First-principles data

When Re3Pt12Cu (P4/mmm) (under +3% shear between [001] and [100]) is calculated with r2SCAN+SOC, the DOS within ~0.4 eV of E_F is 1.044 states/eV per atom.
We ran LDA on Hf2TiV2Se10 (P-3m1) and found that its DOS within ~0.4 eV of E_F is 0.504 states/eV per atom, its electron spin polarization in an energy window around E_F is 18.74 %, its Hill shear modulus is 31.64 GPa, its Hill Young's modulus E_H is 75.60 GPa, its elastic constant C11 is 105.5 GPa and its elastic constant C12 is 9.22 GPa.
When Ta3FePt (Cmme) is calculated with PBEsol, the DOS within ~0.4 eV of E_F is 0.869 states/eV per atom, the electron spin polarization in an energy window around E_F is -10.37 % and the largest on-site spin moment is 2.073 μ_B.
When Mg3HfRh8 (P3m1) is calculated with MS-B86bl, the DOS within ~0.4 eV of E_F is 0.691 states/eV per atom.
We ran PBEsol on VHfS4 (I-4) (collinear AFM, moments changing sign from one (101) plane to the next) (remark: doubtful: the average over energy may be far from the value at the Fermi level itself, and can even change the other way) and found that its DOS within ~0.4 eV of E_F is 0.532 states/eV per atom.
We ran r²SCAN on VAu2 (Cmcm) (remark: doubtful: the cells may differ in a second way, such as a distortion that only some of them made, so their differences needn't come from the stated change) and found that its DOS within ~0.4 eV of E_F is 0.592 states/eV per atom.
When FeF3 (Pm-3m) (spins up-down-up-down) is calculated with PBEsol (remark: doubtful), the DOS within ~0.4 eV of E_F is 0.234 states/eV per atom.
When LaTeO (Cmce) is calculated with PBEsol, the DOS within ~0.4 eV of E_F is 0.215 states/eV per atom.
We ran optB88-vdW on HfZrTi6Ge4 (Amm2) and found that its DOS within ~0.4 eV of E_F is 0.982 states/eV per atom.
We ran vdW-DF-cx on La4BiSe2S (Fmmm) and found that its DOS within ~0.4 eV of E_F is 0.568 states/eV per atom.
We ran PBEsol on Ir4Rh4Zn4Al3Ge (P-42m) and found that its DOS within ~0.4 eV of E_F is 0.236 states/eV per atom.
We ran PBEsol on FeCoMn (Pnma) (uniaxial strain ∥ [010]: +2%, transverse dimensions constant) and found that its DOS within ~0.4 eV of E_F is 1.289 states/eV per atom, its E_strained − E_unstrained is 7.619 meV atom⁻¹ and its uniaxial normal stress (compression negative) is 11.74 GPa.